Calculated properties

According to PBEsol, orthorhombic Al4N3As (Pmm2, no. 25) (keeping the Ga4N3As lattice) (remark: doubtful: the k-mesh, or the interpolation on it, may be too coarse) has a density of states within about 0.2 eV of the Fermi level of 0.104 states/eV per atom.
At the PBEsol level, Ti3MoN2 (Imm2) (-3% biaxial strain in the (001) plane) shows a density of states within about 0.2 eV of the Fermi level of 0.648 states/eV per atom.
At the RPBE level, Fe2CoNiB2 (Fmm2) (+1.5% biaxial strain in the (001) plane) shows a density of states within about 0.2 eV of the Fermi level of 0.947 states/eV per atom, a spin polarisation near the Fermi level of -35.93 % and a largest spin moment on one atom of 1.741 μB.
At the MS2 level, orthorhombic ordered Si1.5Ge0.5C (Imm2, no. 44) (-1% (001) biaxial strain) shows a density of states within about 0.2 eV of the Fermi level of 0.121 states/eV per atom.
At the PBE level, hexagonal ReZrS2Te2 (P-6m2, no. 187) shows a density of states within about 0.2 eV of the Fermi level of 0.793 states/eV per atom, a spin polarisation near the Fermi level of 12.33 % and a largest spin moment on one atom of 0.374 μB.
According to r2SCAN, hexagonal WTaO4 (P-6m2, no. 187) has a density of states within about 0.2 eV of the Fermi level of 0.502 states/eV per atom.
At the revTPSS level, trigonal Fe2Mn (P-3m1, no. 164) shows a density of states within about 0.2 eV of the Fermi level of 1.046 states/eV per atom, a mean Fermi velocity of 3.121 10⁵ m/s, a spin polarisation near the Fermi level of 51.84 % and a largest spin moment on one atom of 2.089 μB.
According to PBEsol, orthorhombic Al3NiPtMo (Amm2, no. 38) has a density of states within about 0.2 eV of the Fermi level of 0.677 states/eV per atom.